formula  case  functional  remark  result
one Al adatom on free-standing graphene with an alternating N,O rim-substituted divacancy (4 substituted sites)  at its landing site  r2SCAN+rVV10  this method missed its lab check  perpendicular distance from the mid-plane of the sheet 0.65 angstrom
Pt single atom on suspended monolayer h-BN with a single V_B defect  at its landing site  r2SCAN+rVV10  this method missed its lab check  perpendicular distance from the mid-plane of the sheet 1.28 angstrom
K (single atom) / free-standing 1L h-BN with tetravacancy (1 B + 3 adjacent atoms missing)  at its landing site  r2SCAN+rVV10  this method missed its lab check  perpendicular distance from the mid-plane of the sheet 1.97 angstrom
one Sn atom on free-standing pristine monolayer 1T-PtSe2  where it lands  r2SCAN+rVV10  this method missed its lab check  perpendicular distance from the mid-plane of the sheet 3.23 angstrom
one Ir atom on free-standing monolayer h-BN with a divacancy  at the transition state for passing through  r2SCAN+rVV10  -  perpendicular distance from the mid-plane of the sheet 0.21 angstrom; Bader charge of Ir 0.31 e; μ_Ir (Hirshfeld) 0.70 Bohr magnetons; N↑ − N↓ 1 Bohr magnetons; shortest Ir-N distance 1.91 angstrom; shortest Ir-B distance 1.94 angstrom
Nb on free-standing graphene with an O_4 divacancy (O substituting rim carbons)  at the highest point of the minimum-energy path through the sheet  r2SCAN+rVV10  -  perpendicular distance from the mid-plane of the sheet 0.19 angstrom; Bader charge of Nb 1.66 e; μ_Nb (Hirshfeld) 1.62 Bohr magnetons; N↑ − N↓ 3 Bohr magnetons; shortest Nb-O distance 1.93 angstrom; shortest Nb-C distance 2.10 angstrom
Cr single atom on defective free-standing 1H-WS<sub>2</sub> monolayer with a seven-atom vacancy (1 W + its 6 S neighbours)  at its landing site  r2SCAN+rVV10  this method missed its lab check  perpendicular distance from the mid-plane of the sheet 0.00 angstrom
one Si atom on free-standing graphene with a divacancy  at its deepest site  r2SCAN+rVV10  bonds of the sheet break open  perpendicular distance to the sheet mid-plane 0.00 angstrom; Bader charge on Si 2.67 e; magnetic moment in the PAW sphere of Si 0.00 μB; d<sub>min</sub>(guest Si–sheet C) 1.89 angstrom; largest shift in position of a sheet atom 0.53 angstrom; total m<sub>spin</sub> 0.00 Bohr magnetons
Zr adatom on free-standing 1H-phase MoS<sub>2</sub> monolayer with three missing S columns about a single ring  at the highest point of the minimum-energy path through the sheet  r2SCAN+rVV10  -  perpendicular distance from the mid-plane of the sheet 0.00 angstrom; Bader charge of Zr 1.17 e; μ_Zr (Hirshfeld) 0.17 Bohr magnetons; N↑ − N↓ 2 Bohr magnetons; shortest Zr-Mo distance 2.27 angstrom; shortest Zr-S distance 2.75 angstrom
one Zn atom on free-standing pristine hexagonal bilayer SiO2  where it lands  r2SCAN+rVV10  this method missed its lab check  perpendicular distance from the mid-plane of the sheet 4.70 angstrom
one V atom adsorbed on free-standing monolayer graphene with a pentagon-heptagon grain boundary of tilt angle 21.8°  at the highest point of the minimum-energy path through the sheet  r2SCAN+rVV10  -  perpendicular distance from the mid-plane of the sheet 0.45 angstrom; Bader charge of V 1.46 e; μ_V (Hirshfeld) 1.10 Bohr magnetons; N↑ − N↓ 1 Bohr magnetons; shortest V-C distance 1.77 angstrom; deformation energy of the sheet 7.39 eV
single Ag atom on freestanding 1H-WS<sub>2</sub> monolayer with two adjacent S column vacancies (four S atoms missing)  at the highest point of the minimum-energy path through the sheet  r2SCAN+rVV10  -  perpendicular distance from the mid-plane of the sheet 0.00 angstrom; Bader charge of Ag -0.07 e; μ_Ag (Hirshfeld) 0.11 Bohr magnetons; N↑ − N↓ 1 Bohr magnetons; shortest Ag-W distance 2.37 angstrom; shortest Ag-S distance 2.67 angstrom
lone Ir atom on free-standing defective graphene with a two-atom vacancy  at the highest point of the minimum-energy path through the sheet  r2SCAN+rVV10  -  perpendicular distance from the mid-plane of the sheet 0.00 angstrom; Bader charge of Ir 0.67 e; shortest Ir-C distance 1.87 angstrom; deformation energy of the sheet 2.73 eV
one cadmium atom on free-standing graphene with a six-atom hole (one ring) whose 6 rim atoms are replaced by oxygen  at the highest point of the minimum-energy path through the sheet  r2SCAN+rVV10  -  perpendicular distance from the mid-plane of the sheet 0.00 angstrom; Bader charge of Cd 0.17 e; μ_Cd (Hirshfeld) 0.00 Bohr magnetons; N↑ − N↓ 0 Bohr magnetons; shortest Cd-O distance 2.84 angstrom; deformation energy of the sheet 0.02 eV
single potassium adatom on suspended monolayer PtS<sub>2</sub> (1T polytype) without defects  at its landing site  r2SCAN+rVV10  this method missed its lab check  perpendicular distance from the mid-plane of the sheet 3.67 angstrom
one Y atom on a free-standing 1H-TaS<sub>2</sub> sheet with an isolated Ta vacancy  at its most stable site  rev-vdW-DF2  -  perpendicular distance from the mid-plane of the sheet 0.29 angstrom; Bader charge of Y 1.78 e; μ_Y (Hirshfeld) 0.00 Bohr magnetons; N↑ − N↓ 0 Bohr magnetons; shortest Y-S distance 2.60 angstrom; shortest Y-Ta distance 3.43 angstrom